Calculated properties

G0W0@ωB97X-D3(BJ)//ωB97X-D3(BJ) gives gaseous AsH2Me (name: methylarsine) (remark: not checked against measurements) an electron binding energy of occupied level 6, numbered downward from the highest with degenerate levels taken together of 23.1 eV.